The (100) face of Pb$_2$Be$_2$MgS$_5$ [C2/m] (19.3 Å film) was studied in PBEsol (remark: doubtful: it includes the strain energy of another functional's geometry), where its surface energy equals 0.18 J/m².

The (100) face of In$_3$Al$_2$As$_5$ [Imm2] (4.2 Å film) was studied in HSE06@PBE, where its calculated band gap equals 2.23 eV.

Within PBE, FeBC [P6$_3$mc] is found to have a density of states within about 0.2 eV of the Fermi level of 0.407 states/eV per atom, a spin polarisation near the Fermi level of -25.81 % and a largest spin moment on one atom of 2.552 μB.

The (100) face of TiVCo$_2$Si$_2$ [Pmn2$_1$] (3.6 Å film) was studied in LDA (remark: doubtful: it includes the strain energy of another functional's geometry), where its surface energy equals 2.89 J/m².

The (110) face of rock-salt niobium monocarbide (9.4 Å film) was studied in PBE, where its density of states within about 0.2 eV of the Fermi level equals 0.412 states/eV per atom.

Within PBEsol, Sr$_{K}$ in KAgO$_2$ [Cmcm] (12.5% Sr) (remark: doubtful: the moment doesn't fit the electron count, so bands are partly filled on this k-mesh) is found to have a net spin moment of the cell of 0.508 μB and a largest spin moment on one atom of 0.098 μB.

Experiment gives SnO2 (P42/mnm) a band gap of 3.6 eV (n-type). The (0001) face of tin dioxide [P3$_1$21] (6.3 Å film) was studied in HSE06@PBE, where its calculated smallest direct gap equals 2.992 eV.

Within PET-OMat-S+D3(BJ) (machine-learned potential), Hf3SSe5 [Cm] is found to have a lowest optical phonon at the zone centre (negative if imaginary) of 56.52 cm⁻¹.

LuScSbBi [R3m] was studied in PBE, where its volume equals 27.8 Å³ per atom.

Within rVV10, ScSnGeSbSeS$_4$ [P3m1] is found to have an energy of formation of -0.80 eV per atom.

Within HSE06, Al$_5$InP$_6$ [Cm] is found to have a calculated band gap of 2.29 eV.

Within HSE06@PBE, neutral Si$_{Ge}$ (site 8 of 9) in Ge$_3$Si [Cm] (36-atom cell) is found to have a calculated widest gap near the Fermi level of 0.892 eV and a calculated gap between filled and empty levels of 0.892 eV.

Within LAK, the (100) face of Cd$_2$Hg$_3$SeTe$_4$ [Imm2] (9.1 Å film) is found to have an ionization potential of 5.24 eV.

In the lab, CoSi2 (Fm-3m) shows a work function of 4.4 eV. The (111) face of fluorite-type cobalt disilicide [Fm-3m] (15.3 Å film) was studied in WC, where its work function equals 5.14 eV.

A thin (110)-oriented layer of sodium bismuthide (about 13 Å thick, with Ag for the outermost Na) was studied in LDA, where its work function equals 3.71 eV.

Within PBE, Al$_{Ga}$ in BaLaGaO$_4$ [P2$_1$2$_1$2$_1$] (1 in 4) is found to have a substitution energy of -2.82 eV.

Within MACE-MPA-0 (machine-learned potential), NiPd [P-3m1] is found to have an energy of formation of 0.07 eV per atom.

Within r2SCAN, an atomically thin sheet of As$_4$Se$_3$S$_3$ (remark: doubtful: it includes the strain energy of another functional's geometry) is found to have an energy of formation of -0.13 eV per atom.

Neutral V$_{Ti}$ in CrTiS$_4$ [Cmmm] (24-atom cell) was studied in revPBE, where its density of states within about 0.4 eV of the Fermi level equals 0.600 states/eV per atom, its spin polarisation near the Fermi level equals 52.01 %, its net spin moment of the cell equals 5.17 μB and its largest spin moment on one atom equals 2.117 μB.

TaNb2Ge6 [C222] was studied in r2SCAN+rVV10 (remark: doubtful: it includes the strain energy of another functional's geometry), where its energy of formation equals -0.31 eV per atom.

Within PBE, the (10-10) face of PdNiSi [P-62m] (5.3 Å film) is found to have a surface energy of 1.70 J/m².

Within PBEsol, OsRuAl$_4$ [C2/m] is found to have a lattice constant a of 8.933 Å, a lattice constant b of 3.144 Å, a lattice constant c of 6.284 Å, a density of 8.024 g/cm³, a mean distance to the nearest neighbour of 2.592 Å and a β of the conventional cell of 110.6 °.

The (11-20) face of InAlSb$_2$ [R3m] (11.4 Å film) was studied in LDA, where its calculated smallest direct gap equals 0.623 eV.

Bi$_4$S$_5$Te [C2/m] was studied in PET-OMat-S+D3(BJ) (machine-learned potential), where its shear modulus (Hill average) equals 18.83 GPa, its Young's modulus (Hill average) equals 47.91 GPa and its highest zone-centre vibration of the computed cell equals 255.9 cm⁻¹.